DFT results

We ran RPBE on a single Pb adatom on Ru(0001) (remark: the same calculation in r2SCAN+rVV10 missed its lab check on barriers) and found that its hopping diffusion barrier in the easiest direction is 0.034 eV.
When an isolated Co adatom on Cu(100) with 25% Ga in the top layer is calculated with RPBE (remark: not checked against measurements; the added element's arrangement is assumed), the hopping diffusion barrier in the easiest direction is 0.624 eV and the barrier for exchange with a surface atom is 0.423 eV.
When a single W adatom on one layer of pseudomorphic Ru on Pt(111) is calculated with RPBE (remark: not checked against measurements; the adatom is metastable, as it's lower once it enters or rearranges the surface; the added element's arrangement is assumed), the hopping diffusion barrier in the easiest direction is 0.433 eV and the barrier for exchange with a surface atom is 0.550 eV.
When a V adatom on Au(111) is calculated with PBEsol (remark: the same calculation in r2SCAN+rVV10 missed its lab check on barriers), the hopping diffusion barrier in the easiest direction is 0.048 eV and the barrier for exchange with a surface atom is 0.600 eV.
We ran r2SCAN+rVV10 on a single V adatom on Mo(110) (remark: this method missed its lab check on barriers; functionals disagree on its spin) and found that its hopping diffusion barrier in the easiest direction is 0.410 eV.
When an isolated Bi adatom on a 1T-SnS2 monolayer is calculated with rev-vdW-DF2 (remark: the same calculation in r2SCAN+rVV10 missed its lab check on barriers), the hopping diffusion barrier in the easiest direction is 0.438 eV.
When a single Cu adatom on monolayer 1T-ZrS2 is calculated with PBEsol (remark: the same calculation in r2SCAN+rVV10 missed its lab check on barriers), the hopping diffusion barrier in the easiest direction is 0.682 eV.
When one adsorbed Ta atom on the bare (100) surface of ZrN is calculated with r2SCAN+rVV10 (remark: this method missed its lab check on barriers; a lower route may have been missed; the program warned about an electronic state), the hopping diffusion barrier in the easiest direction is 1.404 eV.
We ran PBEsol on a single V adatom on Ti(0001) (remark: the same calculation in r2SCAN+rVV10 missed its lab check on barriers; the program warned about an electronic state) and found that its hopping diffusion barrier in the easiest direction is 0.062 eV.
We ran PBEsol on a H adatom on Pd(100) (remark: the same calculation in r2SCAN+rVV10 missed its lab check on barriers) and found that its hopping diffusion barrier in the easiest direction is 0.051 eV.
When a single Zr adatom on monolayer h-BN is calculated with r2SCAN+rVV10 (remark: this method missed its lab check on barriers), the hopping diffusion barrier in the easiest direction is 0.222 eV.
We ran rev-vdW-DF2 on an adsorbed Na monomer on the p(2×2) buckled-dimer phase of clean Si(100) (remark: the same calculation in r2SCAN+rVV10 missed its lab check on barriers; the search for paths was incomplete; probably depends on the cell's size) and found that its hopping diffusion barrier in the easiest direction is 0.172 eV and its hopping diffusion barrier in the second easiest direction is 0.172 eV.